First-principles data

DFT (PBE) predicts that As substituting for S in wurtzite ZnS (substitution level 1/18) has a substitution energy E_sub of 2.6 eV.
DFT-LDA predicts that C substituting for N (site 1 of 5) in GaB4N5 (R3m) (6.67% C) (remark: doubtful) has a net spin magnetic moment per cell of 0.102 μB and a largest atomic spin magnetic moment of 0.041 μB.
WC gives the ordered In0.8Ga0.2Bi (100) surface (I-4m2, No. 119) (9.6 Å thin film) an ionization potential (IP) of 4.0 eV.
PET-MAD-S 1.6 (machine-learned potential) gives neutral interstitial N in RuPt (P-6m2, No. 187) (Pt-rich case, periodic cell with 36 atoms) a defect formation enthalpy ΔH_f of 1.0 eV.
DFT-LDA gives a film, in (10-10) orientation, of Ta2C (~8 Å thick, outermost Ta replaced by W) a N(E) within ~0.2 eV of E_F of 0.663 states/eV per atom.
DFT (PBEsol) gives Mn2CoNi (P4/mmm, No. 123) a magnetic moment of 2.2 Bohr magnetons per atom.
r2SCAN meta-GGA gives a neutral Se-on-S antisite defect (next to 1 Cd and 3 Hg) in Cd4Hg2S3Se3 (P3m1, No. 156) (36-atom supercell, elemental reference states) a defect formation enthalpy ΔH_f of 0.0 eV.
MACE-MPA-0 (machine-learned potential) predicts that ordered Ge0.5Sn0.5O2 (P21/c, No. 14) has a bulk modulus B of 185 GPa.
DFT (PBEsol) predicts that ordered Ba0.5Sr0.5TiO3 (R3m, No. 160) has a calculated bandgap energy of 2.1 eV. Experiment gives Ba0.5Sr0.5TiO3 (alloy, Pm-3m) an optical gap of 3.05 eV (film, spin-coated at 5500 rpm on Si(100), annealed 850 C, reflectance Tauc plot).
PW91 predicts that the (100) surface of PbSi2C3 (Imm2) (9.8 Å film) has an electron affinity (EA) of 4.8 eV.
HSE06@PBE gives the ordered Ge0.5Sn0.5S0.5Se0.5 (11-20) surface (R3m, No. 160) (4.0 Å thin film) an electron affinity (EA) of 3.5 eV.
DFT (PBEsol) predicts that NaMoO2 (R-3m, No. 166) has a mean atomic volume of 10 Å^3/atom.